Simulation summary

The (001) surface of CsPt5GaTe2 (P4/mmm) was studied in r2SCAN+rVV10, where its surface formation energy equals 0.42 J m⁻².